Calculated properties

Crystal; Symmetry; Case; Theory; Remark; Result
NbMoS3Se; P3m1, #156; ε_biax = +2.4% in the (0001) plane; LDA; -; density of states within about 0.2 eV of the Fermi level 0.469 states/eV per atom
PtNi3Si4; Pm, #6; +2.25% shear deformation between [100] and [010]; WC; -; density of states within about 0.2 eV of the Fermi level 0.303 states/eV per atom
PtCu; Pmmn, #59; -; TPSS; -; "density of states within about 0.2 eV of the Fermi level 0.770 states/eV per atom; mean Fermi velocity 3.655 10⁵ m/s"
PbNdV2O5; P4/mmm; -; PBEsol; -; "density of states within about 0.2 eV of the Fermi level 1.003 states/eV per atom; spin polarisation near the Fermi level 58.35 %; largest spin moment on one atom 2.953 μB"
NbB2 (niobium diboride); P6/mmm, #191; using the ZrB2 cell parameters; LDA; -; "density of states within about 0.2 eV of the Fermi level 0.405 states/eV per atom; mean Fermi velocity 7.437 10⁵ m/s"
Ru5Cu2Al3; P2/m, #10; external pressure of 10 GPa; PBEsol; -; density of states within about 0.2 eV of the Fermi level 0.980 states/eV per atom
ordered W0.5Mo0.5N; P63/mmc, #194; -; WC; -; density of states within about 0.2 eV of the Fermi level 0.358 states/eV per atom
TiSe2 (titanium diselenide); -; ultrathin sheet, under an in-plane biaxial strain of +1.5%; vdW-DF-cx; -; "density of states within about 0.2 eV of the Fermi level 0.215 states/eV per atom; energy relative to the unstrained cell 3.953 meV/atom; mean in-plane stress, positive in tension 1.203 N/m"
Pt3Zn; Pm-3m, #221; using the Ag3Zn cell parameters; LAK; -; "density of states within about 0.2 eV of the Fermi level 1.128 states/eV per atom; mean Fermi velocity 3.626 10⁵ m/s"
SnMg; Fm-3m, #225; -; LDA; -; "density of states within about 0.2 eV of the Fermi level 0.594 states/eV per atom; mean Fermi velocity 9.944 10⁵ m/s"
Re2S3Te; P3m1; -; r²SCAN; -; "density of states within about 0.2 eV of the Fermi level 0.584 states/eV per atom; spin polarisation near the Fermi level 4.61 %; largest spin moment on one atom 0.681 μB"
ordered Ta0.5Nb0.5As0.25P0.75; C2, #5; ε_[100] = +1%, uniaxial; LDA; doubtful; density of states within about 0.2 eV of the Fermi level 0.103 states/eV per atom
PbCdH4; P4/mmm, #123; external pressure of 8 GPa; PBE; -; density of states within about 0.2 eV of the Fermi level 0.081 states/eV per atom
Ru2FeTa; Fm-3m; -; LDA; -; "density of states within about 0.2 eV of the Fermi level 0.842 states/eV per atom; mean Fermi velocity 2.958 10⁵ m/s; spin polarisation near the Fermi level -13.23 %; largest spin moment on one atom 3.037 μB"
La2ScTiO6; P4/mmm, #123; external pressure of 6 GPa; PBE; -; "density of states within about 0.2 eV of the Fermi level 0.479 states/eV per atom; spin polarisation near the Fermi level 9.17 %"
CaCu5-type LaNi5; P6/mmm; -0.8% biaxial strain in the (0001) plane; PBE; -; "density of states within about 0.2 eV of the Fermi level 0.950 states/eV per atom; spin polarisation near the Fermi level -29.84 %; largest spin moment on one atom 0.325 μB"
Ni2In2SnSb; P-4m2, #115; -; PBE; -; density of states within about 0.2 eV of the Fermi level 0.434 states/eV per atom
La2Al3Pb; Pmm2, #25; -; PBE; -; density of states within about 0.2 eV of the Fermi level 0.428 states/eV per atom
Ni3Al4; R-3m, #166; +2.25% shear deformation between [0001] and [1-100]; PBEsol; -; "density of states within about 0.2 eV of the Fermi level 0.569 states/eV per atom; energy relative to the unstrained cell 1.264 meV/atom; shear stress 1.410 GPa"
SiPb; I-4m2; -; PBEsol; -; "density of states within about 0.2 eV of the Fermi level 0.464 states/eV per atom; mean Fermi velocity 12.18 10⁵ m/s"
Hf4TiC2N3; R3m; +1.5% uniaxial strain along [0001], other dimensions held; r²SCAN; -; "density of states within about 0.2 eV of the Fermi level 0.252 states/eV per atom; energy relative to the unstrained cell 4.066 meV/atom; uniaxial stress, positive in tension 7.348 GPa"
MnPtNi6; P4/mmm, #123; -; LDA; -; "density of states within about 0.2 eV of the Fermi level 1.716 states/eV per atom; spin polarisation near the Fermi level -18.58 %; largest spin moment on one atom 2.738 μB"
GeBiGaTe4; R3m, #160; ε_biax = +2% in the (0001) plane; LDA; doubtful; density of states within about 0.2 eV of the Fermi level 0.261 states/eV per atom
Mo (molybdenum); -; -; PBE+SOC; -; "density of states within about 0.2 eV of the Fermi level 0.630 states/eV per atom; mean Fermi velocity 7.776 10⁵ m/s"